Computed values

compound, symmetry, system, theory, remark, result
Pt-Al compound PtAl2, Fm-3m, "vanadium substitutional on Al, chemical potentials bounded by the elemental phases or spontaneous vacancy formation, competing compounds not considered", PBEsol on r2SCAN geometries, not checked against measurements, heat of solution of bulk vanadium at the Pt-rich limit 0.38 eV; heat of solution of bulk vanadium at the Al-rich limit 1.67 eV
aqueous ionization of [La(C2H6O7P2)(H2O)6]⁺ to [La(C2H5O7P2)(H2O)5] and H⁺ accompanied by H2O loss, -, "ligand, in any protonation state: 1-hydroxyethane-1,1-diphosphonate", LC-ωPBE-D3(BJ)/SMD//B3LYP-D4 with no outer waters and a literature proton hydration energy, the same calculation in ωB97M-V/SMD missed its lab check; the method's mean absolute error on like measurements is 4.1 log units, −log₁₀ Ka (T = 25 °C) 7.0